With DFT-PBE, we obtain for LiAgH₂ (#166) an electron effective mass m* of 0.15 m_0.
With DFT-PBE, we obtain for Zn4S3Se (P3m1) (+1% uniaxial strain along [0001]) an electron effective mass m* of 0.16 m_0.